Simulation summary

[HSE06] Eu2O2S in P-3m1, trigonal: total magnetic moment per atom = 2.40 μB/atom
[PET-OMat-S (machine-learned potential)] Al4PAs3 in Amm2, orthorhombic (remark: without LO-TO splitting): highest-frequency Γ mode without LO–TO splitting = 390 cm-1